DFT results

We ran optB88-vdW//rev-vdW-DF2 on the reaction MoH2(EtCp)2* → MoH(EtCp)2* + H* on Mo(110) precovered with 9.1 CO per nm² (cell cross-section 1.75 nm^2) (remark: the same calculation in rev-vdW-DF2 missed its lab check on clean surfaces' barriers) and found that its energy of the transition state relative to the gas-phase reactant is -2.57 eV and its energy of the transition state less that on the clean surface, both relative to the gas is 1.85 eV.